First-principles data

According to r2SCAN meta-GGA, LaFeCoP2 (I-4m2) has a lowest optical phonon at the zone centre (negative if imaginary) of 117.0 cm⁻¹. At the DFT (PBEsol) level, cadmium gallate (P-42m) shows a formation energy of -1.59 eV/atom. In experiments on CdGa2O4 (cubic), the formation enthalpy is -1355.6 kJ/mol (298 K). At the HSE06 hybrid DFT level, calcium disulfide (Immm) shows a calculated band gap of 1.28 eV. According to r2SCAN meta-GGA, ZrTi2N3 (R32) has a density of states within about 0.4 eV of the Fermi level of 0.341 states/eV per atom. According to HSE06 hybrid DFT, TaNb2N (Cmmm) has a volume of 14.7 Å³/atom. At the PET-MAD-S 1.6 (machine-learned potential) level, NaLiMgS2 (P3m1) shows a formation energy of -1.55 eV/atom. According to r2SCAN meta-GGA, Ca4P2IBr (P2/m) has a volume of 28.5 Å³/atom. At the GFN1-xTB (tight binding) level, zinc-blende aluminium phosphide (F-43m) (-1.5% biaxial strain in the (111) plane) shows an energy relative to the unstrained cell of 4.672 meV/atom and a mean in-plane stress, positive in tension of -2.427 GPa. According to r2SCAN meta-GGA, alpha-PbO2-type germanium oxide (remark: without LO-TO splitting) has a highest zone-center phonon frequency of 821 cm-1. When GeO2 (rutile, P42/mnm) is measured, the highest zone-centre phonon is 870 cm⁻¹ (single crystal, B2g, Raman). According to r2SCAN+D4, Al6N4PAs (P3m1) (on the lattice of Ga6N4PAs) has a density of states within about 0.4 eV of the Fermi level of 0.062 states/eV per atom. At the DFT (PBEsol) level, Zr2Ta2CoIrSi4 (C222) shows a density of states within about 0.2 eV of the Fermi level of 0.867 states/eV per atom, a spin polarisation near the Fermi level of -9.36 % and a largest spin moment on one atom of 0.722 μB. According to r2SCAN+D3(BJ), Au2Ga2Se3S (Pm) has a lowest optical phonon at the zone centre (negative if imaginary) of 43.93 cm⁻¹. At the SCAN0 level, Zn4SSeTe2 (P-42m) shows a calculated band gap of 2.74 eV. At the DFT (PBEsol) level, Zr2CuZn (P4/mmm) shows an elastic constant C13 of 113.7 GPa, an elastic constant C33 of 139.9 GPa, an elastic constant C44 of 47.09 GPa, a Poisson's ratio (Hill average) of 0.387, a longitudinal speed of sound in a polycrystal of 4.664 km/s and a transverse speed of sound in a polycrystal of 2.006 km/s. According to PET-MAD-S 1.6 (machine-learned potential), PbGe (Pmma) has a volume of 31.9 Å³/atom. At the r2SCAN meta-GGA level, Ra4BiP3H4 (R3m) (remark: doubtful) shows a mean electronic relative permittivity of 6.168 and a long-wavelength refractive index (mean over directions) of 2.483.